- InGaZnO4 with an amorphous structure, O atom (neighbours Zn at 1.97 Å (which has 4 O), Zn at 2.04 Å (3 O), Zn at 2.07 Å (4 O), In at 2.13 Å (5 O); 2.78 Å from the defect) at an O vacancy (charge 0; the missing O was bonded to 1 Ga and 2 Zn; nearest metals Zn at 1.6 Å, Ga at 1.7 Å, Zn at 1.8 Å, Zn at 2.7 Å and Zn at 3.3 Å): r2SCAN with a full core hole (remark: such values missed their lab check; a learned potential made the glass) shift of the onset of the O K-edge absorption (relative to the same atom without the defect) 0.06 eV, shift of the centroid of the O K-edge absorption (relative to the same atom without the defect) -0.07 eV